First-principles data

Q: What does hybrid DFT (HSE06) give for CoNi (C2/m)?
A: The calculated band gap is 0.00 eV.

Q: What does revTPSS give for SrZrTi2O7 (C2)?
A: The formation energy is -3.10 eV/atom.

Q: What does DFT (r2SCAN) give for HfPd4Al3 (R-3m) ((0001) biaxial strain, ε = -2%)?
A: The volume is 15.1 Å³/atom.

Q: What does DFT (LDA) give for CaVNO2 (I4/mcm)?
A: The formation energy is -2.66 eV/atom.